Within r2SCAN+rVV10, monoclinic LuIn5P6S24 (No. 5) (spin-unpolarized) is found to have a bulk modulus of 27 GPa.

Within r2SCAN, hexagonal LiTaO2 (No. 194) is found to have an electronic permittivity of 7.22, a lowest optical vibration at Γ of 37 cm⁻¹ and a highest vibration at Γ, with the longitudinal shift of 721 cm⁻¹.

CaZnSi (F-43m) was studied in HSE06, where its volume equals 21 Å³ per atom.

Within r2SCAN+rVV10, Rb2Zr3Se5 (P-3m1) is found to have a magnetic moment of 0.0 μB per atom.

trigonal ZrTi(CN2)N2 (No. 156) was studied in r2SCAN+rVV10, where its magnetic moment equals 0.0 μB per atom.

tetragonal Na2CdSnS4 (No. 121) was studied in r2SCAN, of the electrons alone, at long wavelengths, where its refractive index equals 2.028 and its birefringence equals 0.188.

Within r2SCAN, monoclinic Cu3MgS8 (No. 12) is found to have a volume of 17 Å³ per atom.

Within HSE06, tetragonal Cu2BeSnS4 (No. 121) is found to have a calculated band gap of 1.2 eV.

Within PBEsol, orthorhombic KGeTe (No. 63) (wavelength: 633, thickness: 10) is found to have a least plasma energy over polarisations of 0.83 eV, a reflectance at 633 nm of 23 %, a plasmonic quality −ε1/ε2 at 633 nm of 0.00, a lightness L* of 57, a redness a* of -5 and a yellowness b* of 8.

orthorhombic LiScC2 (No. 71) was studied in r2SCAN, where its magnetic moment equals 0.0 μB per atom.

Within r2SCAN, orthorhombic Lu(BF4)F2 (No. 62) is found to have an electronic permittivity of 2.02, a lowest optical vibration at Γ of 28 cm⁻¹ and a highest vibration at Γ, with the longitudinal shift of 1161 cm⁻¹.

tetragonal Ba2HgTeO6 (No. 87) was studied in r2SCAN+rVV10, averaged at 300 K, where its mean hole mass equals 1.30 mₑ.

Within PBEsol, hexagonal Li3SrPb2 (No. 191) is found to have a formation energy of -0.3 eV per atom.

monoclinic K3LiTi2O6 (No. 12) was studied in HSE06, where its calculated least direct gap equals 4.91 eV, its density equals 3.56 g/cm³ and its energy above competing phases equals 142 meV/atom.

RbZnF3 (P63/mmc) was studied in r2SCAN, where its formation energy equals -2.8 eV per atom.

Within r2SCAN, static, by perturbation theory, Li2ZnSiO4 (Pmn21) is found to have a powder's static d of 0.31 pm/V and a static d for like polarisations in the best direction of 0.71 pm/V.